Computed values

[vdW-DF2] NH adsorbed on the bare (110) facet of Mo, molecular adsorption, coverage 0.89 nm⁻²: shortest bond from adsorbate N to surface Mo = 2.14 Å